Computed values

Calculations on an ordered monolayer of the thiol C12H26S (R-SH → RS* + ½ H2, R = dodecyl) on bare CoSi2(111), ending in a Si-Co-Si trilayer (3.28 molecules/nm², 2 per cell) with rev-vdW-DF2 (remark: this kind of calculation missed its lab check; such tilts were far too large) yield a mean tilt of the tails from the surface normal of 52.5 degrees.
With rev-vdW-DF2, we obtain for an ordered monolayer of the phosphonic acid C6H7O3P (R-PO(OH)2 → RPO3H* + ½ H2, R = phenyl) on bare Cu(110) (3.19 molecules per nm², 2 per cell) (remark: this kind of calculation missed its lab check; such tilts were far too large) a mean tilt of the tails from the surface normal of 28.5 degrees.
Calculations on an ordered monolayer of the sulfonic acid C4H10O3S (R-SO3H → RSO3* + H*, R = butyl, H* on a surface anion) on uncovered (110) surface of SnO2 with the rutile structure (3.11 molecules/nm², 2 per cell) with rev-vdW-DF2 (remark: this kind of calculation missed its lab check; sensitive to the slab's thickness; such tilts were far too large) yield a mean tilt of the tails from the surface normal of 63 degrees.
With rev-vdW-DF2, we obtain for an ordered monolayer of the thiol C6H6S (R-SH → RS* + ½ H2, R = phenyl) on bare Re(0001) (3.81 molecules per nm², 2 per cell) (remark: this kind of calculation missed its lab check; such tilts were far too large; a ring has leant over, and binds through its carbons) a mean tilt of the tails from the surface normal of 52 degrees.
Calculations on an ordered monolayer of the amine C12H27N (R-NH2 → RNH2*, R = dodecyl) on pristine (111) facet of Ag (3.97 molecules/nm², 2 per cell) with rev-vdW-DF2 (remark: this kind of calculation missed its lab check; such tilts were far too large) yield a mean tilt of the tails from the surface normal of 48 degrees.
With rev-vdW-DF2, we obtain for an ordered monolayer of the thiol C6HF5S (R-SH → RS* + ½ H2, R = pentafluorophenyl) on clean TiN(100) (3.74 molecules/nm², 2 per cell) (remark: this kind of calculation missed its lab check; such tilts were far too large) a mean tilt of the tails from the surface normal of 40 degrees.
With rev-vdW-DF2, we obtain for an ordered monolayer of the phosphonic acid C11H25O3P (R-PO(OH)2 → RPO3H* + ½ H2, R = undecyl) on pristine (110) facet of Ta (5.21 molecules/nm², 2 per cell) (remark: this kind of calculation missed its lab check; such tilts were far too large) a mean tilt of the tails from the surface normal of 25 degrees.